First-principles data

Within GGA-PBEsol, Cd5BeS3Se3 (space group P3m1) is found to have an elastic constant C13 of 43.16 GPa, an elastic constant C33 of 107.6 GPa, an elastic constant C44 of 15.24 GPa, a Poisson's ratio (Hill average) of 0.365, a longitudinal speed of sound in a polycrystal of 4.007 km/s and a transverse speed of sound in a polycrystal of 1.850 km/s.
ordered In0.5Al0.5Sb (space group P3m1) was studied in GGA-PBEsol, where its elastic constant C13 equals 25.12 GPa, its elastic constant C33 equals 97.41 GPa, its elastic constant C44 equals 19.08 GPa, its Poisson's ratio (Hill average) equals 0.285, its Vickers hardness (empirical estimate) equals 3.620 GPa and its longitudinal speed of sound in a polycrystal equals 3.987 km/s.
Within GGA-PBEsol, ordered AlAs0.5Sb0.5 (space group R3m) is found to have an elastic constant C13 of 33.22 GPa, an elastic constant C33 of 120.6 GPa and an elastic constant C44 of 29.22 GPa.
Ga3PAsSb (space group P3m1) (on the lattice of In3PAsSb) was studied in GGA-PBE (remark: doubtful), where its elastic constant C13 equals -1.88 GPa, its elastic constant C33 equals 52.04 GPa and its elastic constant C44 equals 21.97 GPa.
Within GFN1-xTB (tight binding), SnSi5C6 (space group P3m1) is found to have an elastic constant C13 of 82.40 GPa, an elastic constant C33 of 425.4 GPa and an elastic constant C44 of 96.86 GPa.
Within GGA-PBE, BaMgS2 (space group R-3m) is found to have an elastic constant C13 of 35.33 GPa, an elastic constant C33 of 98.25 GPa, an elastic constant C44 of 30.46 GPa, a Poisson's ratio (Hill average) of 0.309, a longitudinal speed of sound in a polycrystal of 4.723 km/s and a transverse speed of sound in a polycrystal of 2.483 km/s.
Within GGA-PBEsol, Na4LiH5 (space group I4/mmm) is found to have an elastic constant C13 of 12.49 GPa, an elastic constant C33 of 50.80 GPa and an elastic constant C44 of 24.97 GPa.
BeZnS2 (space group P3m1) was studied in GGA-PBE, where its elastic constant C13 equals 40.18 GPa, its elastic constant C33 equals 179.3 GPa and its elastic constant C44 equals 37.29 GPa.
Cu2CN2 (space group I4/mmm) was studied in WC, where its elastic constant C13 equals 110.7 GPa, its elastic constant C33 equals 230.4 GPa, its elastic constant C44 equals 16.69 GPa, its Poisson's ratio (Hill average) equals 0.401, its longitudinal speed of sound in a polycrystal equals 5.682 km/s and its transverse speed of sound in a polycrystal equals 2.306 km/s.
Within vdW-DF-C09, Ge3C (space group P3m1) is found to have an elastic constant C13 of 42.91 GPa, an elastic constant C33 of 218.0 GPa, an elastic constant C44 of 48.38 GPa, a Poisson's ratio (Hill average) of 0.264, a Vickers hardness (empirical estimate) of 7.242 GPa and a longitudinal speed of sound in a polycrystal of 5.247 km/s.
Within r²SCAN, TiSiC2 (space group R3m) is found to have an elastic constant C13 of 99.05 GPa, an elastic constant C33 of 386.6 GPa, an elastic constant C44 of 35.54 GPa and a Poisson's ratio (Hill average) of 0.322.
Within GGA-PBEsol, SnSiC2 (space group P3m1) is found to have an elastic constant C13 of 62.20 GPa, an elastic constant C33 of 416.6 GPa, an elastic constant C44 of 93.88 GPa, a Poisson's ratio (Hill average) of 0.220, a Vickers hardness (empirical estimate) of 17.55 GPa and a longitudinal speed of sound in a polycrystal of 7.727 km/s.
VNbN2 (space group P-3m1) was studied in DFT-LDA, where its elastic constant C13 equals 201.2 GPa, its elastic constant C33 equals 845.8 GPa, its elastic constant C44 equals 297.0 GPa, its Poisson's ratio (Hill average) equals 0.247, its longitudinal speed of sound in a polycrystal equals 9.230 km/s and its transverse speed of sound in a polycrystal equals 5.352 km/s.
TaCrC2 (space group P4/mmm) was studied in GGA-PBE, where its elastic constant C13 equals 100.8 GPa, its elastic constant C33 equals 596.9 GPa, its elastic constant C44 equals 145.0 GPa and its largest spin moment on one atom equals 1.954 μB.
Within GGA-PBEsol, Zn6S2Se3Te (space group P3m1) is found to have an elastic constant C13 of 38.92 GPa, an elastic constant C33 of 123.6 GPa, an elastic constant C44 of 24.51 GPa, a Poisson's ratio (Hill average) of 0.306, a longitudinal speed of sound in a polycrystal of 4.522 km/s and a transverse speed of sound in a polycrystal of 2.391 km/s.
Within GGA-PBEsol, YMnGa (space group P4/nmm) is found to have an elastic constant C13 of 68.93 GPa, an elastic constant C33 of 114.2 GPa, an elastic constant C44 of 30.09 GPa, a largest spin moment on one atom of 2.413 μB, a Poisson's ratio (Hill average) of 0.313 and a longitudinal speed of sound in a polycrystal of 4.638 km/s.
Within GGA-PBE, InGa3Al2P6 (space group P3m1) is found to have an elastic constant C13 of 36.13 GPa, an elastic constant C33 of 155.1 GPa, an elastic constant C44 of 39.48 GPa, a Poisson's ratio (Hill average) of 0.248, a Vickers hardness (empirical estimate) of 6.814 GPa and a longitudinal speed of sound in a polycrystal of 6.129 km/s.
InGaS2 (space group P-6m2) was studied in PBE+D3, where its elastic constant C13 equals 13.84 GPa, its elastic constant C33 equals 33.60 GPa, its elastic constant C44 equals 12.40 GPa and its Poisson's ratio (Hill average) equals 0.243.
Within GGA-PBE, KNa2PS4 (space group I-42m) is found to have an elastic constant C13 of 15.66 GPa, an elastic constant C33 of 25.54 GPa, an elastic constant C44 of 10.72 GPa, a Poisson's ratio (Hill average) of 0.317, a longitudinal speed of sound in a polycrystal of 4.231 km/s and a transverse speed of sound in a polycrystal of 2.192 km/s.
In the lab, ScAlO3 (Pnma) shows a transverse speed of sound of 4.86 km/s (polycrystal, bulk density 4.15 g/cm3). In the lab, ScAlO3 (perovskite, Pnma) shows a longitudinal speed of sound of 10.08 km/s (isotropic aggregate value). Within GGA-PBEsol, ScAlO3 (space group R3c) is found to have an elastic constant C13 of 99.41 GPa, an elastic constant C33 of 251.0 GPa, an elastic constant C44 of 104.1 GPa, a Poisson's ratio (Hill average) of 0.269, a longitudinal speed of sound in a polycrystal of 8.949 km/s and a transverse speed of sound in a polycrystal of 5.029 km/s.
Within vdW-DF-cx, Sc2InAlN4 (space group P4/mmm) is found to have an elastic constant C13 of 113.2 GPa, an elastic constant C33 of 326.0 GPa, an elastic constant C44 of 149.2 GPa, a Poisson's ratio (Hill average) of 0.210, a longitudinal speed of sound in a polycrystal of 8.372 km/s and a transverse speed of sound in a polycrystal of 5.071 km/s.
AlIn2P2As (space group I-4m2) was studied in GGA-PBEsol, where its elastic constant C13 equals 54.03 GPa, its elastic constant C33 equals 95.28 GPa and its elastic constant C44 equals 43.43 GPa.
MgGeN2 (space group R-3m) was studied in GGA-PBE, where its elastic constant C13 equals 46.92 GPa, its elastic constant C33 equals 415.8 GPa, its elastic constant C44 equals 122.2 GPa, its Poisson's ratio (Hill average) equals 0.195, its longitudinal speed of sound in a polycrystal equals 8.368 km/s and its transverse speed of sound in a polycrystal equals 5.150 km/s.
Within GGA-PBEsol, KBiO2 (space group R-3m) (on the lattice of RbBiO2) is found to have an elastic constant C13 of 21.77 GPa, an elastic constant C33 of 91.66 GPa, an elastic constant C44 of 21.13 GPa, a Poisson's ratio (Hill average) of 0.254, a longitudinal speed of sound in a polycrystal of 3.912 km/s and a transverse speed of sound in a polycrystal of 2.247 km/s.